{"formula": "trigonal AcCuTeO6", "sg": "P312", "case": "Ac_i[0] defect, 27-atom simulation cell", "xc": "v2-sregTM", "total magnetic moment per cell [Bohr magnetons]": 3, "max. atomic spin moment m_s [Bohr magnetons]": 0.637}
{"formula": "monoclinic BiAlB2O6", "sg": "C2", "case": "Ge_Al defect, on 1 of 4 sublattice sites", "xc": "r2SCAN-L", "total magnetic moment per cell [Bohr magnetons]": 1, "max. atomic spin moment m_s [Bohr magnetons]": 0.379}
{"formula": "VTe5", "case": "Br_Te defect (6-fold site) in a sheet, on 1 of 30 sublattice sites", "xc": "HSEsol", "total magnetic moment per cell [Bohr magnetons]": 7.166, "max. atomic spin moment m_s [Bohr magnetons]": 1.953}
{"formula": "trirutile-type nickel tantalate", "case": "As_Ni defect, on 1 of 4 sublattice sites", "xc": "PBEsol", "total magnetic moment per cell [Bohr magnetons]": 5, "max. atomic spin moment m_s [Bohr magnetons]": 1.401}
{"formula": "tetragonal Cs2ScCl5", "sg": "P4/mmm", "case": "Mg_Sc defect, on 1 of 4 sublattice sites", "xc": "PBEsol", "remark": "doubtful: the moment doesn't fit the electron count, so bands are partly filled on this k-mesh", "total magnetic moment per cell [Bohr magnetons]": 0.796, "max. atomic spin moment m_s [Bohr magnetons]": 0.120}
{"formula": "CaP2O4H4", "sg": "C2/c", "case": "neutral P vacancy, 44-atom cell", "xc": "r2SCAN+D3(BJ)", "total magnetic moment per cell [Bohr magnetons]": 1, "max. atomic spin moment m_s [Bohr magnetons]": 0.139}
{"formula": "monoclinic MgGaAlO4", "sg": "C2/m", "case": "Ge_Ga defect, on 1 of 6 sublattice sites", "xc": "r²SCAN", "total magnetic moment per cell [Bohr magnetons]": 1, "max. atomic spin moment m_s [Bohr magnetons]": 0.239}
{"formula": "In2Ga4PAs5", "sg": "Cm", "case": "neutral As vacancy (site 5 of 5), 36-atom cell", "xc": "r2SCAN+D3(BJ)-ATM", "remark": "doubtful", "total magnetic moment per cell [Bohr magnetons]": 0.453, "max. atomic spin moment m_s [Bohr magnetons]": 0.047}
{"formula": "monoclinic La4N2Se3", "sg": "C2/c", "case": "Ge_N defect, 12.5% Ge doping", "xc": "r²SCAN", "total magnetic moment per cell [Bohr magnetons]": 1, "max. atomic spin moment m_s [Bohr magnetons]": 0.356}
{"formula": "In2Te5", "sg": "P1", "case": "Mn substituting for In (site 2 of 2), 1 in 8", "xc": "rVV10", "total magnetic moment per cell [Bohr magnetons]": 4, "max. atomic spin moment m_s [Bohr magnetons]": 3.811}
{"formula": "tetragonal ordered Ga1.5Al1.5N2P", "sg": "P-4m2", "case": "Al_P[0] defect, 48-atom simulation cell", "xc": "PBEsol", "remark": "doubtful: the moment doesn't fit the electron count, so bands are partly filled on this k-mesh", "total magnetic moment per cell [Bohr magnetons]": 0.667, "max. atomic spin moment m_s [Bohr magnetons]": 0.111}
{"formula": "rhombohedral Y2Sc2In3N7", "sg": "R3m", "case": "V_In[0] defect (site 1 of 3), 42-atom simulation cell", "xc": "MS-PBEl", "remark": "doubtful: the moment doesn't fit the electron count, so bands are partly filled on this k-mesh", "total magnetic moment per cell [Bohr magnetons]": 2.001, "max. atomic spin moment m_s [Bohr magnetons]": 0.309}